| Compound | Space group | System | Method | Remark | Work function [eV] |
|---|---|---|---|---|---|
| barium scandium arsenide (BaScAs) | P4/nmm | (101)-oriented surface, t_film = 15.9 Å | HSE06 hybrid DFT | - | 2.24 |
| Ag9Cu | P4/mmm | (101) surface, 11.3 Å film | HSE06 hybrid DFT | doubtful | 4.07 |
| terbium rhodium germanide (TbRh2Ge2) | I4/mmm | (100)-oriented surface, t_film = 8.2 Å | LDA+U | - | 4.40 |
| Sr3Ca4Zn intermetallic | P4/mmm | (110)-oriented surface, t_film = 8.2 Å | r2SCAN meta-GGA | - | 2.65 |
| Fe4CoPt3 intermetallic | I4/mmm | (100)-oriented surface, t_film = 9.4 Å | r2SCAN meta-GGA | - | 4.76 |
| barium copper silicide (BaCuSi) | P-6m2 | (11-20)-oriented surface, t_film = 8.2 Å | TM | - | 2.83 |
| Ti4TaRu5 intermetallic | P4/mmm | (110)-oriented surface, t_film = 6.5 Å | AM05 | - | 4.19 |
| (100) D022 MoNi3 surface | I4/mmm | t_film = 5.3 Å | GGA-PBEsol | - | 4.80 |
| zirconium titanium carbide (ZrTi5C6) | C2/m | (010)-oriented surface, t_film = 13.9 Å | HISS | - | 4.24 |
| (111) fluorite-type AuGa2 surface | - | t_film = 14.0 Å | DFT-LDA | doubtful | 4.48 |
| calcium gold gallium germanide (CaAu2GaGe) | P4/nmm | (100)-oriented surface, t_film = 8.6 Å | r2SCAN+SOC | - | 3.98 |
| TiNiCu2 intermetallic | P4/nmm | (100)-oriented surface, t_film = 9.2 Å | TM | - | 4.18 |
| copper zinc arsenide (CuZnAs) | F-43m | (110)-oriented surface, t_film = 8.1 Å | r2SCAN meta-GGA | doubtful | 4.55 |
| (11-20) Ti4ZnGeC2 surface | P-6m2 | t_film = 4.6 Å | GGA-PBEsol | - | 3.52 |
| HfZrS2Te2 | Cm | two-dimensional crystal, 2 layers thick | rVV10 | - | 5.10 |
| Zr3Fe2Au | P4/mmm | (101) surface, 8.9 Å film | r2SCAN meta-GGA | - | 3.81 |